Simulation summary

PdTl2Br2Cl4 (space group I4/mmm), (100) facet, thickness t = 10.4 Å | mTASK | EA: 5.68 eV
PbSnSe2 (space group R-3m), (11-20) surface, 6.4 Å film | DFT (LDA) | EA: 4.40 eV
In2AlN2As (space group Imm2), (100) facet, thickness t = 9.2 Å | rev-vdW-DF2 | EA: 4.82 eV
In2ZrCl6 (space group C2/m), (001) facet, thickness t = 17.2 Å | DFT-HSE06 | EA: 3.82 eV
BaSrNCl (space group R3m), (11-20) surface, 15.7 Å film | r2SCAN+D4+SOC | EA: 1.07 eV
BaCdOS, (11-20) film, about 8 Å thick (on the ordered crystal's own axes) | DFT-r2SCAN | EA: 2.17 eV
full-Heusler Sr2AuBi, (110) facet, thickness t = 8.3 Å | DFT-HSE06 | EA: 3.07 eV
Al2GaPAs2 (space group Imm2), (010) facet, thickness t = 11.9 Å | DFT-PBEsol | EA: 4.30 eV